Crystal & Case & Functional & Remark & Bader charge of that O [e] \\
\hline
interstitial O in loosely packed, low-density amorphous InGaZnO4 (5.24 g/cm³) & q = -1, d(O–Zn) = 2.02 Å, d(O–In) = 2.28, 2.46 Å & r2SCAN meta-GGA & a learned potential made the glass & -0.79 \\